DFT results

formula & symmetry & case & functional & result \\
\hline
orthorhombic Ca₂SnSe₂S & Imm2, #44 & (001) in-plane biaxial strain of +2.25%, no out-of-plane cell relaxation & LDA & strain energy Es 10.38 meV atom⁻¹; average in-plane stress (tensile positive) 2.886 GPa \\
Al3PAs2 & P3m1 & +2% uniaxial strain along [1-100], other dimensions held & PBEsol & strain energy Es 3.722 meV atom⁻¹; stress along the uniaxial loading direction (positive for tension) 2.706 GPa \\
orthorhombic GaAl₄N₅ & Imm2, #44 & -0.5% uniaxial strain parallel to [100] & r2SCAN & strain energy Es 0.313 meV atom⁻¹; stress along the uniaxial loading direction (positive for tension) -1.696 GPa \\
MgSiO3 post-perovskite & Cmcm & +3.38% shear strain between [010] and [100] & r2SCAN & strain energy Es 2.288 meV atom⁻¹; shearing stress 2.654 GPa \\